Simulation summary

We ran r2SCAN with HSE06 band edges on the C_Ga defect in As1 Ga1 (remark: spin-orbit coupling matters here, and is left out; this method missed its lab check) and found that its transition level ε(0/+1) measured from the VBM is 0.91 eV, its transition level ε(0/+1) measured down from the CBM is 0.45 eV, its transition level ε(-1/0) measured from the VBM is 1.24 eV and its transition level ε(-1/0) measured down from the CBM is 0.12 eV. Experiment gives As1 Ga1 (F-43m) a defect level below the conduction band of 5.91 meV, or 0.00591 eV (for C, donor), a defect level below the conduction band of 5.913 meV (for C, donor, Ga site, low temperature) and a defect level above the valence band of 0.027 eV (for C, acceptor). Experiment gives As1 Ga1 (cubic, F-43m) a defect level above the valence band of 26 meV (for C, 298 K, acceptor).

We ran HSE06 on the Re_Si defect in Si (net spin 2 μB at charge +1 and 1 μB at charge 0) and found that its transition level ε(0/+1) measured from the VBM is 0.03 eV and its transition level ε(0/+1) measured down from the CBM is 1.11 eV. As measured, Si (Fd-3m) has a defect level below the conduction band of 0.35 eV (single crystal, for Re, donor, DLTS).

We ran r²SCAN on the Mo_Zn defect in O1 Zn1 (in its lowest form at each charge) (remark: not checked against measurements) and found that its transition level ε(+2/+3) measured from the VBM is 0.30 eV, its pressure coefficient of the (+3/+2) charge transition level with respect to the valence band edge is -39 meV/GPa and its pressure coefficient of the energy separation from the (+3/+2) level up to the CBM is 49 meV/GPa.

We ran r²SCAN on S on O's site in InGaZnO4 (space group P2/m) (with its cations ordered, on the O site with 3 In + 1 Zn neighbours at a mean 2.12 Å, net spin 0 μB at charge +4 and 1 μB at charge +3) (remark: it has rearranged away from the named sites; one charge is never the lowest (negative U); an unsure charge correction; this method missed its lab check) and found that its transition level ε(+3/+4) measured from the VBM is 0.83 eV and its transition level ε(+3/+4) measured down from the CBM is 0.96 eV.